DFT results

HSE06 run on Ag3 Mn1 O8 P2 [P-1], neutral oxygen vacancy defect (Vac_{O}) (site 1 of 4), 42-atom cell, chemical potentials of the pure elements finished: formation energy E_f = 4.04 eV
vdW-DF-cx run on Cd1 Ga1 In1 O4 [Cm], neutral indium vacancy defect (Vac_{In}) (6-fold site), 28-atom cell, chemical potentials of the pure elements (remark: doubtful: it includes the strain energy of another functional's geometry) finished: formation energy E_f = 7.52 eV
optPBE-vdW run on Al3 Ru1 Ti2 [P6_3/mmc], neutral titanium vacancy defect (Vac_{Ti}), 36-atom cell, chemical potentials of the pure elements (remark: doubtful: it includes the strain energy of another functional's geometry) finished: formation energy E_f = 2.47 eV
HSE06 run on La1 Pd1 Rh1 Si2 [I-4m2], neutral antisite rhodium on the silicon sublattice (Rh_{Si}), 25-atom cell, chemical potentials of the pure elements (remark: doubtful: it includes the strain energy of another functional's geometry) finished: formation energy E_f = 0.65 eV